Calculated properties

Within r²SCAN, cubic Cs2CeF6 (Fm-3m) is found to have a ΔEf of -3.6 eV per atom.
Within r²SCAN, rhombohedral Cu3Ge4ReO12 (R-3) is found to have a ΔEf of -1.3 eV per atom.
Li2Sn(OH)6 (P-3) was studied in r2SCAN+rVV10, where its ΔEf equals -1.5 eV per atom.
Within PBE, tetragonal potassium tetrafluoromanganate(III) (I-4) is found to have a ΔEf of -2.6 eV per atom.
Within r2SCAN+U, monoclinic BaCo2O4 (C2/m) is found to have a ΔEf of -1.7 eV per atom.
TaCo (P4/mmm) (no spin) was studied in r²SCAN, where its ΔEf equals 0.0 eV per atom.
triclinic As3PTeS4 (P-1) was studied in r2SCAN+rVV10, where its ΔEf equals -0.1 eV per atom.
Within PBE, monoclinic cesium trichlorochromate(II) (C2/c) is found to have a ΔEf of -1.5 eV per atom.
Within optB86b-vdW, cubic IrSeI (P213) is found to have a ΔEf of 0.1 eV per atom.
trigonal BaCa3Se4 (P-3m1) was studied in r²SCAN, where its ΔEf equals -2.2 eV per atom.
Within HSE06+D3, RaCdSiTe4 (I-4) is found to have a ΔEf of -0.7 eV per atom.
trigonal Ra2BaPtPo2 (P-3m1) was studied in r2SCAN+rVV10, where its ΔEf equals -1.4 eV per atom.
Within r2SCAN+U, cubic Ba2CrNpO6 (Fm-3m) is found to have a ΔEf of -3.2 eV per atom.
triclinic CaFeVO5 (P-1) was studied in r2SCAN+U, where its ΔEf equals -2.5 eV per atom.
monoclinic K3NaLi2(BO3)2 (C2) was studied in PBE, where its ΔEf equals -2.0 eV per atom.
monoclinic Pb4CuO5 (P21/m) was studied in r²SCAN, where its ΔEf equals -1.1 eV per atom.